* rhombohedral CoNi3 (10-10) (R-3m), 6.4 Å thick: r2SCAN work function φ 4.62 eV
* orthorhombic N8Ti5Zr3 (F222), boron replacing nitrogen (B_N) (site 2 of 5), on 1 of 16 sublattice sites: PET-OMAD-S (machine-learned potential) energy of substitution 2.67 eV
* monoclinic CuGa5Pd6 (P2/m): HSE06 D(E) averaged from about 0.4 eV below to about 0.4 eV above EF 0.309 states/eV per atom
* tetragonal AuIn3Mg12 (P4/mmm), neutral magnesium vacancy (V_Mg) (site 2 of 5), 32-atom host supercell, chemical potentials taken from the elemental phases: HSE06 (remark: doubtful: it includes the strain energy of another functional's geometry) formation enthalpy 0.74 eV
* orthorhombic Au2BaSe4V (010) (I222), 7.8 Å thick: HSE06 (remark: doubtful: this k-mesh is coarse for a metal) CBM depth below vacuum 4.47 eV
* rhombohedral BaBiO6ScSr (R3): r2SCAN average electron effective mass 0.59 m0
* monoclinic I6InY (C2): MS1 (remark: doubtful) average electron effective mass 0.84 m0
* CdZn2Te3 (C2221): optB88-vdW calculated max. energy gap near EF 0.845 eV, calculated occupied-unoccupied gap 0.845 eV
* monoclinic FLa2NSe (C2/m): HISS (remark: doubtful) orientationally averaged effective hole mass (harmonic average) 1.419 m0
* RhAg8 (I4/mmm), (100) surface, 8.5 Å film: HSE12s (remark: doubtful) D(E) averaged from about 0.2 eV below to about 0.2 eV above EF 0.236 states/eV per atom
* L10 CuNi, silver replacing nickel (Ag_Ni), on 1 of 16 sublattice sites: r2SCAN lattice constant a 2.492 angstrom, c-axis length 3.580 angstrom, mean dopant-site bond length (CN = 12) 2.575 angstrom, ΔV_atom/V_atom 2.015 %
* tetragonal Pd4Te (P-421c): HSE06 D(E) averaged from about 0.2 eV below to about 0.2 eV above EF 0.303 states/eV per atom
* orthorhombic HfRuSi (100) (Pnma), 12.7 Å thick: r2SCAN D(E) averaged from about 0.2 eV below to about 0.2 eV above EF 0.608 states/eV per atom
* tetragonal Mg2NbPd3 (101) (P4/mmm), 14.1 Å thick: OFR2 work function φ 3.89 eV
* orthorhombic MgNiSn2 (Cmmm), iron replacing nickel (Fe_Ni), on 1 of 9 sublattice sites: MACE-MPA-0 (machine-learned potential) energy of substitution 0.95 eV
* tetragonal O8SiSn6 (I-4m2), tungsten replacing tin (W_Sn), on 1 of 12 sublattice sites: r2SCAN (remark: doubtful: the moment doesn't fit the electron count, so bands are partly filled on this k-mesh) calculated occupied-unoccupied gap 0.000 eV
* Mn6Ge2P (P-62m): r2SCAN formation energy per atom -0.35 eV/atom
* Sn3PtS3Se5 (P3m1): DD-PBE0 calculated max. energy gap near EF 0.789 eV, calculated occupied-unoccupied gap 0.789 eV
* Ti4SnBiN2 (P-6m2), neutral Bi vacancy, 32-atom cell: MVS D(E) averaged from about 0.4 eV below to about 0.4 eV above EF 0.594 states/eV per atom
* monoclinic Al2CoCu3Ti2 (Pm), neutral titanium on the aluminum site (Ti_Al) (5-fold site), supercell of 32 atoms: r2SCAN D(E) averaged from about 0.4 eV below to about 0.4 eV above EF 0.672 states/eV per atom
* CaSr3Zn2, (110) slab, roughly 8 angstroms thick: HSE06 work function φ 2.74 eV
* trigonal Al6CuNiPt2 (P3m1), germanium replacing aluminum (Ge_Al) (next to 3 Cu and 3 Pt), on 1 of 24 sublattice sites: HSE06 D(E) averaged from about 0.4 eV below to about 0.4 eV above EF 0.172 states/eV per atom
* tetragonal AgInLa4 (P4/mmm): PBEsol formation energy per atom -0.23 eV/atom
* MnFe2F8 (I-42m): HSE06 (remark: not the ground state) lattice constant a 4.697 angstrom, c-axis length 11.63 angstrom, crystal density 4.124 g/cm^3, mean nearest-neighbor separation 1.928 angstrom, shortest interatomic distance d_min 1.877 angstrom